Calculated properties

We ran HISS on Ba3Ti2PbO9 (Amm2) and found that its calculated maximum bandgap in the neighbourhood of the Fermi energy is 2.203 eV and its calculated electronic gap between occupied and empty levels is 2.203 eV.

When the (11-20) surface of LaYBi2 (R-3m) (9.1 Å film) is calculated with r²SCAN, the valence band maximum below the vacuum level is 3.66 eV.

When a (010)-oriented monoclinic KAuCdS$_{2}$ surface (P2/c, no. 13) (16.0 Å film) is calculated with SCAN+rVV10, the valence band maximum below the vacuum level is 5.09 eV.

We ran GGA-PBEsol on a neutral Ni vacancy defect (VNi) in cubic Ni$_{3}$CuAl$_{4}$ (Im-3m, no. 229) (32-atom cell) and found that its density of states within about 0.4 eV of the Fermi energy is 0.351 states/eV per atom.

We ran GAM on orthorhombic ordered Cd$_{2}$Si$_{0.5}$Ge$_{0.5}$Se$_{4}$ (Amm2, no. 38) and found that its median of the energy distribution of optical transitions is 4.834 eV.

We ran r²SCAN on Ge substituting for Ga in Zr2Pt2GaBi (I-42d) (1 in 4) and found that its a-axis lattice constant is 6.362 Å, its cell parameter along the c axis is 12.67 Å, its mean dopant-site bond length (CN = 4) is 2.676 Å and its ΔV$_{atom}$/V$_{atom}$ is 0.064 %.

When orthorhombic Mo$_{2}$AlSiGe$_{2}$ (Amm2, no. 38) is calculated with WC (remark: doubtful: it includes the strain energy of another functional's geometry), the mixing energy relative to MoAlGe and MoSiGe in the I4mm structure is -14.57 meV/atom.

When monoclinic LiFeSn$_{2}$O$_{6}$ (C2/c, no. 15) is calculated with HSE (remark: not the ground state), the calculated maximum bandgap in the neighbourhood of the Fermi energy is 3.402 eV, the calculated electronic gap between occupied and empty levels is 3.402 eV and the largest atomic spin magnetic moment is 4.155 μB.

We ran r²SCAN on monoclinic Cs$_{2}$PbGe$_{2}$Te$_{4}$ (C2/m, no. 12) (remark: doubtful) and found that its CBM effective mass is 0.26 mₑ.

We ran r²SCAN on Al on the Hg site (AlHg) in tetragonal Ag$_{2}$HgGeTe$_{4}$ (I-4, no. 82) (1 in 4) and found that its ΔE$_{sub}$ is -0.42 eV.

When a neutral Rh antisite on the Pd site (RhPd) in cubic RhPdCuAl (F-43m, no. 216) (32-atom cell) is calculated with AM05, the density of states within about 0.4 eV of the Fermi energy is 0.485 states/eV per atom.

We ran HSE on the (101) surface of Nb5W4Al (P4/mmm) (6.4 Å film) and found that its calculated E$_{g}$ is 0.00 eV.

We ran GGA-PBEsol on the (010) surface of YHOS (P21/m) (5.8 Å film) and found that its valence band maximum below the vacuum level is 4.95 eV.

When monoclinic ordered In$_{0.2}$Al$_{0.8}$As$_{0.8}$Sb$_{0.2}$ (Cm, no. 8) is calculated with GGA-PBEsol, the CBM effective mass is 0.08 mₑ.

When Hf2Si (I4/mcm) is calculated with LDA, the density of states within about 0.4 eV of the Fermi energy is 0.478 states/eV per atom.

We ran HSE06@PBE on BiAl₃O₆ (C2) and found that its calculated E$_{g}$ is 4.88 eV.

We ran r²SCAN on a (100)-oriented tetragonal Fe$_{2}$NiGa surface (I4/mmm, no. 139) (3.5 Å film) and found that its work function is 4.36 eV.

When a (100)-oriented orthorhombic TiMo$_{3}$ surface (Cmmm, no. 65) (9.4 Å film) is calculated with HSE (remark: doubtful: it includes the strain energy of another functional's geometry), the surface formation energy is 3.27 J m-2.

We ran r²SCAN+SOC on a neutral N interstitial defect (N$_{i}$) in monoclinic Y$_{6}$Sb$_{5}$Se (C2/m, no. 12) (36-atom cell) and found that its density of states within about 0.4 eV of the Fermi energy is 0.188 states/eV per atom.

We ran HSE on Fe on the Co site (FeCo) in hexagonal HCoOCl (P6$_{3}$mc, no. 186) (25% Fe) and found that its total spin moment per cell is 13 μB and its largest atomic spin magnetic moment is 3.704 μB.

When a (001)-oriented cubic MgV$_{4}$S$_{8}$ surface (F-43m, no. 216) (9.7 Å film) is calculated with r²SCAN, the surface formation energy is 0.32 J m-2.

When a (10-10)-oriented hexagonal Ca$_{3}$Mg$_{3}$In$_{2}$ surface (P-62m, no. 189) (20.8 Å film) is calculated with GGA-PBEsol, the surface formation energy is 0.86 J m-2.

When monoclinic Si$_{2}$SO$_{3}$ (C2, no. 5) is calculated with MACE-MPA-0 (machine-learned potential), the ΔE$_{f}$ is -2.31 eV per atom.

When Rh on the Si site (RhSi) (4-fold site) in cubic Si$_{3}$N$_{4}$ (4.17% Rh) is calculated with HSE, the calculated maximum bandgap in the neighbourhood of the Fermi energy is 1.927 eV, the calculated electronic gap between occupied and empty levels is 0.000 eV, the total spin moment per cell is 1 μB and the largest atomic spin magnetic moment is 0.521 μB. In experiments on undoped Si3N4 (c (cubic), Fd-3m), the band gap is 4.8 eV.